| Formula | Symmetry | System | Functional | Remark | Result | lab value |
|---|---|---|---|---|---|---|
| W2TiMoTe8 | P3m1 | Ta substituting for W (site 1 of 2), 1 in 6 | HSE06 | - | density of states within about 0.4 eV of the Fermi level 0.203 states/eV per atom | - |
| Sr2PdO4 | Pbam | (010) surface, 4.9 Å film | OFR2 | - | electron affinity 2.60 eV | - |
| NbMoPt14 | P4/mmm | neutral Pt vacancy (site 3 of 5), 32-atom cell, from the pure elements | PBEsol | - | formation energy 2.10 eV | - |
| CrTiZrN₃ | I4mm, no. 107 | (110) face, 4.3 Å thick | HSE06 | - | theoretical band gap 0.00 eV | - |
| TaSn₂PtSe₈ | Pm, no. 6 | neutral selenium vacancy (site 2 of 8), supercell size: 36 atoms | r2SCAN+D3(BJ) | - | mean outward shift of the defect site's first shell of neighbours 0.186 Å; largest shift of a host atom 0.543 Å | - |
| ordered Hf₀.₇₅Ti₀.₂₅S₀.₅Se₁.₅ | C2/m, no. 12 | - | HSE06+D3 | - | theoretical band gap 0.87 eV | - |
| Hf2NbPd9 | P4/mmm | Mo substituting for Hf, 1 in 4 | PBEsol | - | density of states within about 0.4 eV of the Fermi level 0.622 states/eV per atom; spin polarisation near the Fermi level 26.66 %; net spin moment of the cell 4.135 μB; largest spin moment on one atom 2.068 μB | - |
| BaLa₂Co | P3̄m1, no. 164 | (112̄0) face, 6.1 Å thick | HSE06 | - | work function 2.43 eV | - |
| alpha-Sn | Fd-3m | Te substituting for Sn, 1 in 32 | BEEF-vdW | doubtful | density of states within about 0.4 eV of the Fermi level 0.240 states/eV per atom | - |
| Co3Si | P63/mmc | Ta substituting for Co, 1 in 18 | r2SCAN-L | - | density of states within about 0.4 eV of the Fermi level 1.140 states/eV per atom | - |
| GdNiAl | P6̄2m, no. 189 | - | HISS | - | density of states within about 0.4 eV of the Fermi level 0.493 states/eV per atom; spin polarisation near the Fermi level 6.07 %; largest spin moment on one atom 7.171 μB | - |
| KBaHgSb | F4̄3m, no. 216 | (110) face, 11.6 Å thick | HSE06 | - | surface energy 0.33 J/m² | - |
| double perovskite MgLa₂GeO₆ | - | niobium replacing germanium, sublattice concentration 1/4 | r2SCAN | - | net spin moment of the cell 1 μB; largest spin moment on one atom 0.450 μB | - |
| copper indium disulfide | Pna2₁, no. 33 | (010) face, 15.5 Å thick | r2SCAN+D3(BJ) | - | ionization potential 5.16 eV | CuInS2 (I-42d): ionisation energy = 5.05 eV |
| NbWS₃Se | P3m1, no. 156 | phosphorus replacing selenium (site 1 of 2), 25% P-doped | LDA | - | density of states within about 0.4 eV of the Fermi level 0.483 states/eV per atom | - |
| Pb₃Sn₂S₃Se₂ | I4mm, no. 107 | (110) face, 11.8 Å thick | sX-LDA | - | theoretical smallest direct gap 1.411 eV | - |